Simulation summary

Calculations on tetragonal NiAlON in P4/nmm, No. 129 with r2SCAN yield a 11 component of the elastic stiffness tensor in Voigt notation of 395 GPa, a 12 component of the elastic stiffness tensor in Voigt notation of 222 GPa, a 13 component of the elastic stiffness tensor in Voigt notation of 125 GPa, a 33 component of the elastic stiffness tensor in Voigt notation of 176 GPa, a 44 component of the elastic stiffness tensor in Voigt notation of 34.1 GPa and a 66 component of the elastic stiffness tensor in Voigt notation of 155 GPa.

Calculations on monoclinic Y6SnBi2Te3 in C2/m, No. 12 with r²SCAN+rVV10 yield a 46 component of the elastic stiffness tensor in Voigt notation of -9.5 GPa.